{"compound": "NaUBr4", "space_group": "C2/m, no. 12", "method": "r2SCAN+rVV10", "electron effective mass [m0]": 1.20}
{"compound": "Na2U2HfSe6", "space_group": "C2/m", "method": "r2SCAN+rVV10", "U 6d partial density of states at the Fermi level per eV per U atom": 0.026, "U 5f partial density of states at the Fermi level per eV per U atom": 0.32, "Hf 5d partial density of states at the Fermi level per eV per Hf atom": 0.031, "Se 4p partial density of states at the Fermi level per eV per Se atom": 0.016}